Computed values

With PW91, we obtain for antifluorite Rb2S in Fm-3m an effective mass of electrons of 0.34 m₀.
Experimentally, TlCl (CsCl structure, Pm-3m) has an electron mass of 0.56 m_e (polaron mass, R point). Calculations on the thallium chloride TlCl in Fm3̄m, No. 225 with DFT-PBEsol yield an effective mass of electrons of 0.32 m₀.
With DFT (LDA), we obtain for layered LiCoO2 in R-3m an effective mass of electrons of 1.58 m₀.
With DFT-PBEsol, we obtain for KICl2 in R-3m an effective mass of electrons of 0.92 m₀.
Experiment gives ZnO (wurtzite, P63mc) an electron mass of 0.24 m_e. With DFT-r2SCAN, we obtain for B3 ZnO an effective mass of electrons of 0.18 m₀.
Calculations on Al₃NP₂ in Imm2, No. 44 with DFT-PBEsol (remark: doubtful: the gap is so narrow that the bands may be inverted) yield an effective mass of electrons of 0.34 m₀.
With PBEsol+SOC, we obtain for antifluorite Li₂Se an effective mass of electrons of 0.37 m₀.
Calculations on Ga₃BP₄ in P4̄3m, No. 215 with DFT-PBE yield an effective mass of electrons of 0.28 m₀.